Crystal; Symmetry; Functional; Result
rhombohedral WTiZn2O6; R3; r²SCAN+U; distance to the next valence band of its spin 0.42 eV
Sr2CrVO6; Fm-3m; r²SCAN+U; distance to the next valence band of its spin 0.32 eV
rhombohedral EuCaNBr; R3m; r2SCAN meta-GGA; "distance to the next valence band of its spin 0.00 eV; distance to the valence top of the other spin 2.29 eV"
monoclinic UBa3Rb2S6; C2/m; r²SCAN+rVV10; distance to the next valence band of its spin 0.05 eV